Computed values

compound & space group & functional & compression modulus [GPa] \\
\hline
LiMg6GaO8 & P4/mmm, no. 123 & DFT (r2SCAN) & 163 \\
Ti3TaN & Pm-3m, no. 221 & r2SCAN+rVV10 & 191 \\
Rb2Zn5As4 & Cmcm, no. 63 & r2SCAN+rVV10 & 54 \\
Li4NpO5 & I4/m & r2SCAN+U & 91 \\
Na2Zn3F8 & C2/m & DFT (r2SCAN) & 56 \\
TbPt2Al & P6_3/mmc, no. 194 & DFT (r2SCAN) & 139 \\
SrMg9In3 & C2/m, no. 12 & DFT (r2SCAN) & 40 \\
Sb4S3 & R-3m, no. 166 & r2SCAN+rVV10 & 36 \\